Within r²SCAN+U+rVV10, rhombohedral MnNpBr$_{6}$ [R$\bar{3}$, No. 148] is found to have a calculated E$_{g}$^dir of 1.36 eV and a calculated E$_{g}$ (with SOC) of 1.28 eV.

tetragonal Au$_{3}$Cd [I4/mmm, No. 139] was studied in DFT (r2SCAN), where its mean atoms-in-molecules (AIM) charge on Au equals -0.23 e and its mean atoms-in-molecules (AIM) charge on Cd equals 0.69 e.

orthorhombic La$_{2}$Pd$_{8}$P [Amm2, No. 38] was studied in DFT (r2SCAN), where its interband imaginary permittivity ε″ at 0.5 eV equals 56, its interband imaginary permittivity ε″ at 0.75 eV equals 41, its interband imaginary permittivity ε″ at 1 eV equals 33, its interband imaginary permittivity ε″ at 1.25 eV equals 30, its interband imaginary permittivity ε″ at 1.5 eV equals 29 and its interband imaginary permittivity ε″ at 2 eV equals 25.

monoclinic Cd$_{4}$GeSe$_{6}$ [Cc, No. 9] was studied in r²SCAN+rVV10 shifted to the HSE06 gap, where its long-wavelength limit of the optical refractive index n$_{∞}$ equals 2.60, its optical dielectric constant equals 6.74, its 589 nm refractive index equals 2.84, its optical birefringence (λ → ∞) equals 0.030, its 589 nm birefringence equals 0.046 and its direct optical absorption onset E$_{onset}$ at 1 μm⁻¹ equals 1.85 eV.